Simulation summary

Compound; Symmetry; Case; Method; Remark; Result
Si-substituted wurtzite AlN (cation-site fraction 6.25%) with compensating cation vacancies (cation-site fraction 2.08%); -; (0001) film, in-plane biaxial strain -3%, a single quasi-random Al44Si3N48 configuration, best (lowest) unconstrained path found for reversing P in 48 f.u.; HSE06 on r2SCAN+rVV10 geometries; -; theoretical energy band gap (at the transition state) 4.28 eV
gaseous SiF3; -; name: silicon trifluoride; binary-encounter-Bethe (BEB) theory on G0W0 levels//ωB97X-D3(BJ); not checked against measurements; electron energy at the peak of the ionisation cross section 108 eV
gallium aluminum antimonide (GaAlSb2); No. 115; lithium on the gallium site, ordered phase of the alloy; r2SCAN+rVV10 with HSE06 band edges + a hydrogenic model with r2SCAN's band mass; spin-orbit coupling matters here, and is left out; "(-/0) charge transition level above the VBM 0.02 eV; (-/0) charge transition level below the CBM 1.07 eV; (2-/-) charge transition level above the VBM 0.09 eV; (2-/-) charge transition level below the CBM 1.01 eV"
corundum-type Ga2O3; -; iridium on the gallium site; r2SCAN with HSE06 band edges; such peaks were too low in GaN; free-to-bound emission peak (radiative hole capture, initial q = 0) 1.72 eV
amorphous In-Ga-Zn-O (In:Ga:Zn = 2:3:1); -; "O atom (bonded to 2 In and 1 Ga; 2.92 Å from the defect) at an O vacancy (charge 0; the missing O was bonded to 1 In and 2 Ga; nearest metals In at 1.6 Å, Ga at 1.8 Å, Ga at 2.1 Å, In at 2.9 Å and In at 3.6 Å)"; HSE06 on r2SCAN geometries; "such values missed their lab check; a learned potential made the glass"; NQCC C_Q for ¹⁷O -4.79 MHz
reaction MoO2Br2(g) + 2 (CH3)2NNH2(g) → MoN(s) + Br2(g) + 2 HCN(g) + 2 CO(g) + 7 H2(g) + 1/2 N2(g); -; -; r2SCAN+rVV10//rev-vdW-DF2; this method missed its lab check, putting depositions too far uphill; "reaction energy (electronic) 8.13 eV; free energy of reaction, ΔGr, at 200 °C and a partial pressure of 1 bar for each gas 0.43 eV; free energy of reaction, ΔGr, at 300 °C and a partial pressure of 1 bar for each gas -0.81 eV; free energy of reaction, ΔGr, at 400 °C and a partial pressure of 1 bar for each gas -2.07 eV"
reaction MoH2(EtCp)2* → MoH2(cyclo[C(CH2CH2)CHCHCHCH])(EtCp)* + H* on Mo(110) precovered with 9.1 CO per nm²; -; surface cell area 1.75 nm²; rev-vdW-DF2; "this method missed its lab check on clean surfaces' barriers; the barrier may be far too high, as the path may not begin at the reactant's lowest pose"; "transition-state energy relative to the gas-phase reactant -0.74 eV; ΔΔE_TS (covered − clean, each vs. gas phase) 3.33 eV"
TiN(111), with a full layer of NH in the places of the next N; -; "Ti atom (in C6H18N3Ti; bonded to 3 N, and to 3 N of the surface) of the adsorbed product of the step N-Ti(NEtMe)3* + NH3 → N-Ti(NH2)(NEtMe)2* + HNEtMe (earlier: Ti(NEtMe)4 binds at N-H and loses NEtMe as HNEtMe), coverage 1.08 per nm²"; RPBE ΔSCF on r2SCAN+rVV10 geometries; "its lab check passed, but had no case like this; an idealized termination; the product may have lower forms; less sure for a transition metal in a compound"; Ti 2p3/2 relative binding energy (substrate line set to zero) 0.91 eV
amorphous In-Ga-Zn-O (In:Ga:Zn = 3:1:1); -; "O atom (bonded to 1 In and 2 Ga; 2.56 Å from the defect) at interstitial H (charge -1; as a hydroxyl; nearest metals Ga at 2.4 Å, Zn at 2.5 Å, In at 2.6 Å, In at 2.8 Å and In at 2.9 Å)"; LAK on r2SCAN geometries; "such values missed their lab check; a learned potential made the glass; it may ionize in a larger cell; metals trap two of the electrons, and in HSE06 such forms are almost never as stable as charge +1; includes a lasting rearrangement of the glass"; NQCC C_Q for ¹⁷O 5.72 MHz
amorphous HfO2 surface with 6.7 nm⁻² OH, modified by OH→F replacement at 3.3 nm⁻²; -; recoil ejection of HfF2 from the surface, whole HfF2 group kicked away from the surface along its normal, ligands shared with neighbours included, 4 Hf-O and 1 F-Hf surface bonds, Hf 1.91 Å below the topmost atom, 1.19 nm² slab cell at 0 K; r2SCAN meta-GGA; a learned potential made the glass; average Bader charge on the bonded O neighbours prior to recoil -1.29 e
HfSiO4; No. 141; tantalum interstitial defect; DD-RSH-CAM; "a lower state may be missing; spin-orbit coupling matters here, and is left out; less sure for a partly filled d or f shell; a charge may not be stable; this method missed its lab check"; "(0/+) charge transition level above the VBM 6.51 eV; (0/+) charge transition level below the CBM 2.39 eV; (-/0) charge transition level above the VBM 6.51 eV; (-/0) charge transition level below the CBM 2.38 eV"
gas-phase dissociative electron attachment e⁻ + BMe2(SiMe3) → BMe(SiMe3) + CH3⁻; -; -; ωB97M-V//ωB97X-D3(BJ); not checked against measurements; thermochemical threshold at 0 K 4.24 eV
bare AlN(10-10); -; ordered monolayer of the phosphonic acid C7H9O3P (R-PO(OH)2 → RPO3H* + H*, R = benzyl, H* on a surface anion), 4.32 molecules per nm², 2 per cell; optB88-vdW on rev-vdW-DF2 geometries; "not checked against measurements; protons moved, so the layer isn't quite the equation's product; the molecules pull a cation off the surface, and may etch it"; energy change per molecule on reaction of the gas with the uncoated surface (negative if energy is released) -6.31 eV
reaction TaBr5(g) + 9/2 SiH2Cl2(g) → TaSi2(s) + 5/2 SiBr2(g) + 9 HCl(g); -; -; RPBE//rev-vdW-DF2; this method missed its lab check, putting depositions too far uphill; "reaction energy (electronic) 8.44 eV; free energy of reaction, ΔGr, at 200 °C and a partial pressure of 1 bar for each gas 4.35 eV; free energy of reaction, ΔGr, at 300 °C and a partial pressure of 1 bar for each gas 3.56 eV; free energy of reaction, ΔGr, at 400 °C and a partial pressure of 1 bar for each gas 2.76 eV"
Hf_Al near the a-HfO2/a-Al2O3 interface; -; at a depth of 0.4 Å in amorphous Al2O3 from interface 1, 5-fold coordinated by O; HSE06 hybrid DFT; "one site in one model; not converged with the cell's size; this method missed its lab check"; U_eff (q = 0) 0.05 eV
[WO3(C2H4NO2)2]²⁻ in aqueous solution; -; "octahedral, singlet, ligand bound by 2 amine N and 1 carboxyl O; ligand, in any protonation state: glycinate"; B3LYP-D4/C-PCM with 12 explicit outer waters; -; "dav(W–O_carboxyl) 2.153 angstrom; average distance from tungsten to the coordinated amino nitrogen 2.343 angstrom; d_avg(W=O) 1.778 angstrom; number of hydrogen bonds donated to outer-sphere water molecules 2; number of solute–outer water hydrogen bonds with the solute as acceptor 9"
OH adsorbed on GaN(0001), with three Cl for every four top Ga atoms; -; coverage 0.95 per nm², intact; r2SCAN+rVV10; "the slab has an unscreened polarization field; at best metastable, as a reacted form is lower in r2SCAN+rVV10"; "net charge of the adsorbed species by Bader partitioning -0.33 e; adsorption-induced vacuum level shift 0.06 eV; modulus of the adsorbate's Hirshfeld-projected spin magnetic moment 0.46 μ_B"
2H-MoTe2; No. 194; scandium on the molybdenum site; r2SCAN+rVV10 with HSE06 band edges; this method missed its lab check; most positive stable charge state 0.00 e
H3PO4-mediated Zr–O bond scission in the ZrO2 model cluster ZrF3-OZr(OH)3 in water; -; 3 additional explicit water molecules, 1 M etchant, pathway in which the metal first binds the incoming group; ωB97M-V/SMD//B3LYP-D4; "this method missed its lab check; includes the metal's uptake of water; the metal may hold too few waters; forms with a further bridge, which can be much lower, were left out"; "ΔG of TS1 for Zr-O bond formation at 25 °C with respect to the separate reactants -89.6 kJ mol⁻¹; TS2 free energy referenced to the free reactants (H-transfer step, T = 25 °C) -117.5 kJ mol⁻¹; Gibbs energy of the third activated complex (Zr-O bond forming) minus the summed Gibbs energies of the individual reactants at 25 °C -115.4 kJ mol⁻¹"
insertion channel of the gas-phase SiHCl + InCl3 reaction leading to In(SiHCl2)Cl2; -; -; ωB97X-D3(BJ); -; "Hirshfeld charge on In in the product 0.51 e; Hirshfeld charge on Si in the product 0.23 e"
the reactant complex of the gas-phase abstraction Al(C2H5)3 + H → Al(C2H4)(C2H5)2 + H2; -; doublet; PBE0-D3(BJ)//ωB97X-D3(BJ); not checked against measurements; enthalpy minus the summed enthalpies of the isolated reactants, all at 298 K -71.8 kJ mol⁻¹
amorphous In-Ga-Zn-O (In:Ga:Zn = 2:1:3); -; "O atom (bonded to 2 In and 2 Zn; 3.69 Å from the defect) at interstitial H (charge -1; as a hydroxyl; nearest metals Zn at 2.1 Å, Zn at 2.3 Å, Zn at 2.4 Å, In at 2.5 Å and In at 2.7 Å)"; HSE06 on r2SCAN geometries; "such values missed their lab check; a learned potential made the glass; the structure isn't a minimum in HSE06; metals trap two of the electrons, and in HSE06 such forms are almost never as stable as charge +1; includes a lasting rearrangement of the glass"; NQCC C_Q for ¹⁷O 3.80 MHz
reaction AlH(CH3)2* → Al(CH3)2* + H* on Al-terminated Al3Ta(110) precovered with 3.6 N(CH3)2 per nm²; -; surface cell area 1.4 nm²; optB88-vdW//rev-vdW-DF2; the same calculation in rev-vdW-DF2 missed its lab check on clean surfaces' barriers; "forward barrier Ea,fwd, referenced to the adsorbed reactant 0.49 eV; transition-state energy relative to the gas-phase reactant -0.53 eV; ΔΔE_TS (covered − clean, each vs. gas phase) 0.67 eV"
IrCl3* → IrCl2* + Cl* on Ir(111) already carrying 7.8 × 10¹⁴ Si adatoms/cm²; -; surface cell area 1.03 nm²; r2SCAN+rVV10//rev-vdW-DF2; "the same calculation in rev-vdW-DF2 missed its lab check on clean surfaces' barriers; the surface itself rearranges"; transition-state energy relative to the gas-phase reactant -5.31 eV